| Compound | System | Functional | Pd–O distance to the 3 nearest O neighbors [Å] | Pd–O bond-stretching stiffness for each of the 3 O atoms closest to Pd [eV/Å²] | Distance from Pd to each of its 4th through 6th closest O neighbors [Å] | Pd–O stretching force constant for the 4th to 6th nearest O atoms [eV/Å²] |
|---|---|---|---|---|---|---|
| corundum (aluminum(III) oxide) | Pd substituting for Al (PdAl), net charge +1 e | DFT (PBEsol) | 1.97 | 13.6 | 1.98 | 12.2 |